Computed values

Compound  Symmetry  Method  G_H [GPa]  Modulus of elasticity (Hill average) [GPa]  C11 [GPa]  C12 [GPa]  C13 [GPa]  C33 [GPa]
YCuTe2  P-3m1  DFT (PBEsol)  26.63  70.06  95.99  38.10  46.02  124.7